Computed values

Calculations on Y2Ir2Ga [Immm] with r²SCAN yield an interband contribution to ε_2 at 3 eV of 16 and an interband contribution to ε_2 at 5 eV of 6.8.
With r²SCAN, we obtain for WFeIr2 [Pmmm, #47] an interband contribution to ε_2 at 0.5 eV of 49, an interband contribution to ε_2 at 0.75 eV of 32, an interband contribution to ε_2 at 1 eV of 26, an interband contribution to ε_2 at 1.25 eV of 24, an interband contribution to ε_2 at 1.5 eV of 26 and an interband contribution to ε_2 at 2 eV of 34.
Calculations on YAg8Ga4 [I4/mmm, #139] with r²SCAN yield an interband contribution to ε_2 at 3 eV of 10 and an interband contribution to ε_2 at 5 eV of 4.7.
Calculations on zinc-blende indium monobismuthide with r2SCAN+rVV10 yield an interband contribution to ε_2 at 0.5 eV of 7.9, an interband contribution to ε_2 at 0.75 eV of 10, an interband contribution to ε_2 at 1 eV of 20, an interband contribution to ε_2 at 1.25 eV of 25, an interband contribution to ε_2 at 1.5 eV of 18 and an interband contribution to ε_2 at 2 eV of 12.